Simulation summary

* amorphous HfO2 with 6.7 OH per nm², reaction O-[C3H9Si]* + HfCp2Me2 → O-Hf(C5H5)2Me* + [C3H9Si]Me (HfCp2Me2 = bis(cyclopentadienyl)dimethylhafnium) at a full inhibitor layer of (dimethylamino)trimethylsilane (bound by SiMe3(NMe2) + H* → SiC3H9* + C2H7N; 2.5 per nm²), less one molecule per cell,, 1.19 nm² cell, gas at 10 Pa: transition-state theory on optB88-vdW//r²SCAN+rVV10 (remark: not checked against measurements; a higher saddle may lie on the way; an unconfirmed saddle; one patch of a glass that a learned potential made; with estimated vibrations) log10(k/s⁻¹) from the adsorbed state at 250 °C -21.6
* amorphous Al2O3 with 7.2 OH per nm², reaction O-[C3H9Si]* + MoO2Cl2 → O-MoO2Cl* + [C3H9Si]Cl at a full inhibitor layer of chlorotrimethylsilane (bound by SiMe3Cl + H* → SiC3H9* + HCl; 2.7 per nm²), less one molecule per cell,, 1.11 nm² cell, gas at 10 Pa: transition-state theory on HSE06-D3(BJ)//r²SCAN+rVV10 (remark: not checked against measurements; one patch of a glass that a learned potential made; the slab has a lower form; with estimated vibrations) log10(k/s⁻¹) from the adsorbed state at 400 °C 1.7
* SiO₂(101) (α-cristobalite, 4.9 single SiOH/nm²), reaction O-[C3H9Si]* + MoO2Cl2 → O-MoOCl2(O[C3H9Si])* at a full inhibitor layer of (dimethylamino)trimethylsilane (bound by SiMe3(NMe2) + H* → SiC3H9* + C2H7N; 2.5 per nm²), less one molecule per cell,, 1.63 nm² surface unit cell, gas-phase pressure of 10 Pa: transition-state theory on ωB97M-V//r²SCAN+rVV10 (remark: not checked against measurements; with estimated vibrations) log10(k/s⁻¹) from the adsorbed state at 400 °C -3.7
* non-crystalline Si₃N₄ with 4.3 surface NH₂ and 4.3 surface NH per square nanometer, reaction [C2H3O2]* + Hf(OtBu)4 → OtBu* + [C2H3O2]Hf(OtBu)3 (Hf(OtBu)4 = tetrakis(tert-butoxo)hafnium) at a full inhibitor layer of acetic acid (bound by AcOH + NH2* → C2H3O2* + NH3; 4.3 per nm²), less one molecule per cell,, 1.16 nm² surface unit cell, gas-phase pressure of 10 Pa: transition-state theory on ωB97M-V//r²SCAN+rVV10 (remark: not checked against measurements; an unconfirmed saddle; crowded by its periodic images; its edge-sharing tetrahedra may be unusually reactive; one patch of a glass that a learned potential made; the slab has a lower form; with estimated vibrations) log10(k/s⁻¹) from the adsorbed state at 250 °C -17.7
* clean W(110), reaction SiH3(NiPr2) → SiH3* + NiPr2* (SiH3(NiPr2) = (diisopropylamino)silane), 1.13 nm² surface unit cell, gas-phase pressure of 10 Pa: transition-state theory on rev-vdW-DF2//r²SCAN+rVV10 (remark: this method missed its lab check on sticking probabilities; with estimated vibrations) log10(k/s⁻¹) from the adsorbed state at 250 °C 7.7